Computed values

Calculations on Os solute in divanadium nitride [P-31m, trigonal] (element-rich limits at μi = μi(pure element) or where a vacancy formation energy reaches zero, other compounds neglected) with r²SCAN (remark: this method missed its lab check) yield an activation energy for V-vacancy-mediated diffusion at equilibrium under V-rich conditions, referenced to the most stable site of 5.17 eV and an equilibrium activation energy Q for diffusion via V vacancies in the N-rich limit, measured from its lowest-energy site of 3.53 eV.